DFT results

r2SCAN+rVV10 predicts that BaCa2MgTe4 (Cmcm) has a stiffness coefficient c11 of 71.1 GPa, a stiffness coefficient c12 of 27.4 GPa, a stiffness coefficient c13 of 20.4 GPa, a stiffness coefficient c22 of 57.8 GPa, a stiffness coefficient c23 of 21.8 GPa and a stiffness coefficient c33 of 55.8 GPa.
r²SCAN predicts that LaIn (P4/mmm) has a stiffness coefficient c11 of 61.0 GPa, a stiffness coefficient c12 of 30.3 GPa, a stiffness coefficient c13 of 50.8 GPa, a stiffness coefficient c33 of 69.9 GPa, a stiffness coefficient c44 of 37.7 GPa and a stiffness coefficient c66 of 43.4 GPa.
r²SCAN gives Y9Mg4Co (P63/mmc) a stiffness coefficient c11 of 75.9 GPa, a stiffness coefficient c12 of 30.8 GPa, a stiffness coefficient c13 of 25.6 GPa, a stiffness coefficient c33 of 90.5 GPa and a stiffness coefficient c44 of 26.1 GPa.
r²SCAN predicts that Au6Zn2Al (C2/m) has a stiffness coefficient c46 of -13.6 GPa.
r2SCAN+rVV10 gives Y4GaTe2S (P2/m) a stiffness coefficient c46 of 21.2 GPa.
r²SCAN gives La4Rh4O11 (Pm) a stiffness coefficient c11 of 239 GPa, a stiffness coefficient c12 of 117 GPa, a stiffness coefficient c13 of 178 GPa, a stiffness coefficient c22 of 271 GPa, a stiffness coefficient c23 of 104 GPa and a stiffness coefficient c33 of 238 GPa.
r2SCAN+rVV10 predicts that CaLa5Se8 (I-4) has a stiffness coefficient c16 of 2.1 GPa.
r²SCAN predicts that La3IrGa (P-1) has a stiffness coefficient c44 of 20.6 GPa, a stiffness coefficient c55 of 11.0 GPa, a stiffness coefficient c66 of 9.0 GPa, a stiffness coefficient c14 of 2.0 GPa, a stiffness coefficient c15 of 7.5 GPa and a stiffness coefficient c16 of 7.8 GPa.
r²SCAN predicts that NiInGa2 (Cmcm) has a stiffness coefficient c44 of 48.2 GPa, a stiffness coefficient c55 of 75.2 GPa and a stiffness coefficient c66 of 33.6 GPa.
r²SCAN predicts that Ba3MgTaNbO9 (P3m1) has a stiffness coefficient c11 of 270 GPa, a stiffness coefficient c12 of 84.5 GPa, a stiffness coefficient c13 of 74.7 GPa, a stiffness coefficient c33 of 283 GPa, a stiffness coefficient c44 of 80.2 GPa and a stiffness coefficient c14 of 13.4 GPa.
r²SCAN gives Ba2Sn (Pnma) a stiffness coefficient c11 of 25.5 GPa, a stiffness coefficient c12 of 15.0 GPa, a stiffness coefficient c13 of 14.7 GPa, a stiffness coefficient c22 of 38.4 GPa, a stiffness coefficient c23 of 17.9 GPa and a stiffness coefficient c33 of 41.1 GPa.
r2SCAN+rVV10 gives Na5P3O10·6H2O (P-1) a stiffness coefficient c45 of -0.3 GPa, a stiffness coefficient c46 of 0.5 GPa and a stiffness coefficient c56 of -1.6 GPa.